compound	symmetry	theory	remark	E − E(P6/mmm order, 60% unlike pairs) [meV per atom]
Ru3GaGe2	P63/mmc	hybrid DFT (HSE06)	doubtful: it includes the strain energy of another functional's geometry	105.4